Simulation summary

At the r²SCAN+rVV10 level, the etch step (*Si)GeCl3 + HF(g) → *SiH + GeCl3F(g) (HF breaking the last Ge-Si back bond) on Si(111), with one H on each top Si atom (1.15 nm² cell) shows a change in zero-point energy from the adsorbed state to the transition state of -0.14 eV, a ΔZPE of the transition state relative to the separated reactants of -0.09 eV, a zero-point energy contribution to the adsorption energy prior to reaction of 0.05 eV and a zero-point correction to ΔE_r, non-interacting reactants to non-interacting products of 0.00 eV.